{"compound": "h-BN", "system": "boron-site ruthenium (Ru_{B})", "method": "HSE06", "remark": "less sure for a partly filled d or f shell; the host's gap may be too narrow", "charge-state transition level (+/0) referenced to the VBM [eV]": 1.92, "charge-state transition level (+/0) under the CBM [eV]": 3.59, "charge-state transition level (0/−) referenced to the VBM [eV]": 3.38, "charge-state transition level (0/−) under the CBM [eV]": 2.13, "charge-state transition level (−/2−) referenced to the VBM [eV]": 5.18, "charge-state transition level (−/2−) under the CBM [eV]": 0.34}